Calculated properties

formula	symmetry	system	method	remark	result
clean Al(111)	-	ordered monolayer of C6H6O (R-OH → RO* + ½ H2, R = phenyl), 4.15 molecules per nm², 2 per cell	BEEF-vdW on rev-vdW-DF2 geometries	this kind of calculation missed its lab check; such changes were mostly too negative; a thicker slab binds a little more weakly	work function difference (coated minus uncoated) -0.16 eV
beta-Si3N4	P63/m	Ti on Si's site next to a vacancy of N, on the N site with 3 Si neighbours at a mean 1.73 Å, net spin 0 μB at charge +3 and 1 μB at charge +2, in a metastable form at charge +3	r2SCAN	one charge is never the lowest (negative U); one charge would lose its carrier to a band; such barriers missed their lab check, and real ones can be far lower	classical hole-capture energy barrier from the crossing of the configuration-coordinate curves, initial charge +2 0.52 eV
W diffusion in fcc Ir along the Σ3 (112) symmetric tilt grain boundary with tilt axis [1-10]	-	-	RPBE	the same calculation in r2SCAN missed its lab check	total activation energy for diffusion along [1-10] 3.27 eV; total activation energy for diffusion along [11-1] 3.39 eV; activation energy in the easiest direction minus the bulk value -1.31 eV; difference between grain-boundary and bulk activation energies plus segregation energy (lowest-barrier direction) -1.36 eV
V_O near the a-Al<sub>2</sub>O<sub>3</sub>/β-Ga<sub>2</sub>O<sub>3</sub>(-201) interface	-	3.1 Å into the amorphous Al2O3 from interface 1, total charge +2, reaction: H in the O vacancy + H on a nearby anion → the vacancy + H2	r2SCAN + transition-state theory with a kT/h prefactor	one path at one site in one model; not checked against measurements	log10 of the ZPE-corrected reverse rate constant in s⁻¹ at 125 °C 9.8; log10 of the ZPE-corrected reverse rate constant in s⁻¹ at 400 °C 11.3
amorphous Ga-Zn oxide (Ga:Zn = 1:5)	-	11 O atoms (those within 4 Å of the defect) at an O vacancy (charge +2; the missing O was bonded to 1 Ga and 2 Zn; nearest metals Zn at 2.2 Å, Zn at 2.3 Å, Ga at 2.7 Å, Ga at 3.1 Å and Zn at 3.3 Å)	r2SCAN	not checked against measurements; a learned potential made the glass; includes a lasting rearrangement of the glass; without the cell's charged background, about 0.2 eV higher per unit of positive charge	mean initial-state ΔE<sub>B</sub>(O 1s) relative to the same atoms with no defect 0.12 eV
acetylacetone (enol) adsorbed on GaN(10-10), with one OH on each top Ga and one H on each top N	-	coverage 1.01 per nm², intact	RPBE-D3//r2SCAN+rVV10	not checked against measurements	E<sub>slab</sub>+ads − E<sub>slab</sub> − E<sub>ads</sub>,free -0.63 eV
Al<sub>2</sub>SiO<sub>5</sub> in non-crystalline form	-	reaction Si-O + HCl → Si-Cl + H-O of one molecule with one Si-O bond, at one 1.63 Å bond picked as typical, with the attacked Si bonded to 4 O, and the leaving O to 2 Si at an angle of 137° to the bond	transition-state theory on r2SCAN+rVV10	not checked against measurements; a learned potential made the glass; other bonds change too; may be several orders of magnitude too high; the search is unsure in glasses with a metal; no tunnelling or back reaction	decadic logarithm of the rate coefficient in s⁻¹ for a molecule in the site neighbouring the bond at 25 °C -13.8
α-cristobalite SiO2(101) with 4.9 single silanols per nm²	-	band of the O-H stretch of OH bonded to Hf (the lower in wavenumber of 2 such; one mode per cell) at the reacting site after the step O-HfCl2(OH)* + H2O → O-HfCl(OH)2* + HCl (earlier: HfCl4 binds at O-H and loses Cl as HCl, then H2O replaces the grafted group's Cl with OH, releasing HCl), 1.6 nm² cell	rev-vdW-DF2	the product may have lower forms	⟨d⟩ of the stretching bonds 0.972 Å
o-HfO<sub>2</sub>	No. 29	Mg incorporated on the Hf sublattice (Mg<sub>Hf</sub>), charge -1, spin 1/2, about C1 symmetry	DD-PBE0 on HSE06 geometries	this charge is never the stable one; the electron may be partly the host's own	N↑ − N↓ summed over all Hf atoms -0.03 electrons; N↑ − N↓ summed over all Mg atoms 0.00 electrons; N↑ − N↓ summed over all O atoms 1.03 electrons
amorphous Ga-Zn oxide (Ga:Zn = 5:1)	-	Ga atom (bonded to 5 O at 1.83 to 2.08 Å), defect-free, quenched sample 3	LAK on r2SCAN geometries	such values missed their lab check; a learned potential made the glass	C_Q(⁷¹Ga) 23.9 MHz
initially clean GaAs(110) after adsorption of 5.9 F atoms per nm²	-	reaction HF(g) → F(surface) + 1/2 H2(g), 1.35 nm² cell	RPBE//r2SCAN+rVV10	r2SCAN+rVV10 missed its lab check on metals; a rebuilt layer, which a real surface needn't reach	mean ΔE<sub>rxn</sub> from zero up to this coverage -0.51 eV
C_O with added H near the a-HfO<sub>2</sub>/a-InGa<sub>3</sub>Zn<sub>2</sub>O<sub>8</sub> interface	-	0.1 Å into the amorphous HfO2 from interface 1	HISS	one site in one model; one charge is only metastable; the glass itself may hold the carrier; the passivant doesn't stay bonded at the defect; includes a wider rearrangement of the stack; its depth differs with its charge; the same calculation in HSE06 missed its lab check	Fermi level above the amorphous InGa<sub>3</sub>Zn<sub>2</sub>O<sub>8</sub> VBM at which charge states +3 and +2 have equal formation energy 3.91 eV
amorphous indium gallium zinc oxide with an atomic ratio of In:Ga:Zn = 2:1:3	-	O atom (bonded to 1 In and 3 Zn; 2.74 Å from the defect) at two interstitial H from a split H2 (charge 0; as one H on metal and a hydroxyl; the metals nearest to either H are Zn at 1.7 Å, Zn at 1.8 Å, Zn at 2.2 Å, In at 2.6 Å and In at 2.8 Å)	HSE06 on r2SCAN geometries	such values missed their lab check; a learned potential made the glass	¹⁷O quadrupolar coupling constant C_Q -2.20 MHz
amorphous Ga-Zn mixed oxide with a molar Ga-to-Zn ratio of 2:1	-	Ga atom (bonded to 4 O; 3.33 Å from the defect) at interstitial H (charge -1; as a hydroxyl; nearest metals Ga at 2.4 Å, Zn at 2.5 Å, Zn at 3.1 Å, Ga at 3.1 Å and Zn at 3.2 Å)	r2SCAN	not checked against measurements; a learned potential made the glass; it may ionize in a larger cell; metals trap two of the electrons; without the cell's charged background, about 0.2 eV higher per unit of positive charge; with the core hole its sign may differ	initial-state contribution to the Ga 1s binding energy shift from the average over Ga atoms in the defect-free film 0.06 eV; defect-induced initial-state shift in the Ga 1s binding energy of the same atom -0.13 eV
amorphous In-Zn oxide (In:Zn = 1:3)	-	Zn atom (bonded to 4 O; 2.57 Å from the defect) at interstitial H (charge +1; as a hydroxyl; nearest metals Zn at 2.4 Å, Zn at 2.4 Å, Zn at 2.6 Å, In at 2.6 Å and In at 2.9 Å)	LAK on r2SCAN geometries	such values missed their lab check; a learned potential made the glass	⁶⁷Zn NQCC (C_Q) 23.2 MHz
amorphous In-Zn mixed oxide with a molar In-to-Zn ratio of 1:2	-	O atom (neighbours Zn at 1.94 Å (which has 5 O), In at 2.10 Å (6 O), In at 2.14 Å (6 O), In at 2.28 Å (5 O)), defect-free, quenched sample 5, 1 eV broadening, energy scale calibrated to ZnO's measured peak	r2SCAN with half a core hole	such values missed their lab check; a learned potential made the glass	onset energy of the oxygen K-edge NEXAFS spectrum at the 0.25 Mb level 531.61 eV; center of gravity of the O K-edge absorption from 528 to 548 eV 538.73 eV; O K-edge XAS peak position (1st of 3 peaks) 533.5 eV; O K-edge XAS peak position (peak 2 of 3) 538.1 eV; energy of the 3rd of 3 absorption maxima at the oxygen K edge 540.1 eV
silicon (100) surface (2×1) whose dimers each carry one hydrogen atom and one OH group, with all the groups on the same side of the row	-	C atom (in C6H18N3Sn; bonded to 3 H and N; one of 6 alike) of the adsorbed product of the step O-H* + Sn(NMe2)4 → O-Sn(NMe2)3* + HNMe2, coverage 0.85 per nm²	r2SCAN+rVV10	the surface is metastable, as it has a lower form; the product may have lower forms	length of the shortest carbon–hydrogen bond 1.09 Å; C-H bond length (max) 1.10 Å; C–N bond length 1.45 Å; height above the topmost non-hydrogen atom of the adsorbate-free surface 3.0 Å
c-BN	-	vacancy-O pair (V<sub>N</sub>–O<sub>N</sub>), charge +1, spin 1/2, about Cs symmetry, nucleus: B with 2 N at 1.56 Å and 1 B at 1.93 Å, with the most spin	r2SCAN on HSE06 geometries	this charge is never the stable one; in a test radical the isotropic part was over 25% off the all-electron value	a<sub>iso</sub>(¹¹B) 50.6 MHz; A<sub>dip</sub>(¹¹B) (A∥ = A<sub>iso</sub> + 2A_dip) 31.1 MHz
H atom adsorbed on the Al-terminated Ni<sub>2</sub>Al<sub>3</sub>(10-11) surface	-	-	RPBE//rev-vdW-DF2	the same calculation in rev-vdW-DF2 missed its lab check	ΔE<sub>f</sub> (vs. H<sub>2</sub>(g)) -0.36 eV
amorphous indium gallium zinc oxide with an atomic ratio of In:Ga:Zn = 4:1:1	-	O atom (bonded to 2 In and 1 Zn; 3.34 Å from the defect) at an O vacancy (charge +2; the missing O was bonded to 2 In and 1 Zn; nearest metals In at 2.3 Å, Zn at 2.4 Å, In at 2.6 Å, Zn at 2.9 Å and In at 3.1 Å)	HSE06 on r2SCAN geometries	such values missed their lab check; a learned potential made the glass	¹⁷O quadrupolar coupling constant C_Q 6.26 MHz
bare InP(110)	-	surface In atom (bonded to 3 P, and to O of the adsorbate; 2.6 Å below the adsorbate-free surface's top heavy atom) beside reacted RuO4 (split into O3Ru (on In and P) and O (on In and P)), coverage 0.68 per nm²	r2SCAN ΔSCF on r2SCAN+rVV10 geometries	its lab check passed, but had no case like this; its calibration, in a metal, may not carry over; other products may be lower	In 3d5/2 BE (vs. E<sub>vac</sub> of the adsorbate-free surface, one-point calibration to experiment) 449.46 eV
t-ZrO<sub>2</sub>	-	Fe incorporated on the Zr sublattice (Fe<sub>Zr</sub>)	r2SCAN	-	QTAIM charge of the Fe atom with the defect in the +1 charge state 1.99 e; QTAIM charge of the Fe atom with the defect in the 0 charge state 1.93 e; QTAIM charge of the Fe atom with the defect in the -1 charge state 1.86 e; QTAIM charge of the Fe atom with the defect in the -2 charge state 1.46 e
HfS<sub>2</sub> (P-3m1) with 2.08% Cl substitution for S (6.2×10²⁰ cm⁻³)	-	bulk layered crystal, periodic array of neutral dopants, at the undoped r2SCAN+rVV10 lattice, no spin-orbit coupling	TASK on r2SCAN+rVV10 geometries	not checked against measurements	band velocity at the Fermi surface normalized to the undoped band's (corrected for the dopant array's band folding) 0.96; unfolded spectral weight at the Fermi wave vector k<sub>F</sub> 86 %; fraction of the band's weight on chlorine at the Fermi surface 0.3 %; wavefunction weight of the undoped band on the replaced atom at k<sub>F</sub> 0.4 %
amorphous indium gallium zinc oxide with an atomic ratio of In:Ga:Zn = 2:3:1	-	O atom (bonded to 1 In, 1 Ga and 2 Zn; 2.87 Å from the defect) at an O vacancy holding two H (charge +2; as one H on metal and a hydroxyl; the missing O was bonded to 1 In and 2 Ga; nearest metals Ga at 1.9 Å, In at 2.1 Å, Ga at 2.5 Å, In at 3.1 Å and Ga at 3.5 Å)	LAK on r2SCAN geometries	such values missed their lab check; a learned potential made the glass	¹⁷O quadrupolar coupling constant C_Q -1.59 MHz
bixbyite In<sub>2</sub>O<sub>3</sub>	-	Os incorporated on the In sublattice (Os<sub>In</sub>), charge +3, spin 1, on the In site with 6 O at a mean 2.19 Å, about C2 symmetry, nucleus: In with 6 O at 2.10 to 2.38 Å, 3.92 Å from the atom with the most spin, mean of 2 alike	HSE06	the isotropic part lacks core polarization	principal ¹¹⁵In hyperfine coupling constant of smallest magnitude 5.80 MHz; ¹¹⁵In A-tensor principal component (middle in magnitude) 6.00 MHz; principal ¹¹⁵In hyperfine coupling constant of largest magnitude 7.14 MHz
charge-compensated Er-doped tetragonal Hf<sub>0.5</sub>Zr<sub>0.5</sub>O<sub>2</sub> (P42/nmc) with Er on 6.25% of cation sites and vacancies on 1.56% of O sites	-	clamped to the polar phase's (001) plane at +2% biaxial strain, in its own lowest orientation, one quasi-random Hf15Zr15Er2O63 cell	HSE06 on r2SCAN+rVV10 geometries	not checked against measurements; the tetragonal cell is distorted, and is tetragonal only on average; 4f levels left out	highest occupied level relative to that of the polar Pca2_1 film, aligned at the anions -0.07 eV; anion-aligned conduction band edge, with the polar Pca21 film's conduction band edge as zero 0.68 eV
reaction MoCp2Cl2* → Mo(cyclo[CCHCHCHCH])CpCl2* + H* on Mo(110) precovered with 1.7 (Cp) per nm²	-	1.75 nm² cell	optB88-vdW//rev-vdW-DF2	the same calculation in rev-vdW-DF2 missed its lab check on clean surfaces' barriers; the barrier may be too low, as DFT didn't follow the whole path; any barrier to entering the layer is left out	E<sub>TS</sub> relative to the gas-phase reactant -2.16 eV
clean RuO<sub>2</sub>(110) slab	-	etch step CCl4(g) → CCl3 (on 1 Ru) + Cl (on 1 Ru), where the CCl3 is held only through its Cl, with no bond from its C to the surface (CCl4 breaking its C-Cl bond), 1.18 nm² cell	transition-state theory on rev-vdW-DF2//r2SCAN+rVV10	not checked against measurements; its electronic state is in doubt; r2SCAN+rVV10's magnetism here may be an artefact	log10 of the rate constant (s⁻¹) from the adsorbed state at 25 °C 8.4; log10 of the rate constant (s⁻¹) from the adsorbed state at 250 °C 10.4; log10 of the rate constant (s⁻¹) from the adsorbed state at 600 °C 11.5
diffusion of the O self-interstitial along the (01-12) twin boundary in corundum Al2O3	-	charge -2	r2SCAN	this method missed its lab check; no finite-size charge correction	migration barrier along [2-1-10] 1.08 eV; migration barrier along [01-1-1] 0.48 eV; lowest activation energy for migration along the boundary minus that in the bulk -0.05 eV
cubic BAs	-	As on the B site (As<sub>B</sub>), net spin 1 μB at charge +1 and 0 μB at charge 0	DD-r2SCAN	-	ΔQ (+1/0) 0.68 amu^½ Å; largest single-atom relaxation between charge states +1 and 0 0.04 Å
AuAl2	Fm-3m	Ta on Au's site	r2SCAN	-	q<sub>Bader</sub>(Ta) -1.76 e; Ta site moment, m(Ta) 0 μ_B; defect relaxation volume 7.2 Å3; shortest tantalum-aluminum distance 2.65 Å
amorphous indium gallium zinc oxide with an atomic ratio of In:Ga:Zn = 3:1:1	-	O atom (bonded to 3 In and 1 Zn; 3.75 Å from the defect) at interstitial H (charge -1; as H on metal; nearest metals Zn at 1.9 Å, In at 1.9 Å, In at 2.1 Å, In at 3.1 Å and In at 3.2 Å)	r2SCAN	such values missed their lab check; a learned potential made the glass; usually not the lowest form at this charge; includes a lasting rearrangement of the glass	¹⁷O quadrupolar coupling constant C_Q 2.48 MHz; asymmetry η<sub>Q</sub> of the quadrupole coupling tensor 0.81